MgLiCuSiSTe<sub>3</sub> in P1
functional: PBEsol
average distance between Li and its 4 nearest neighbours: 2.624 Å

Li5CuSb2S8 in P1
functional: PBEsol
average distance between Li and its 4 nearest neighbours: 2.426 Å

MgLi2SiSTe3 in Cm
functional: PBEsol
average distance between Li and its 4 nearest neighbours: 2.638 Å

Li2HgSnS3Te in Cm
functional: PBEsol
average distance between Li and its 4 nearest neighbours: 2.483 Å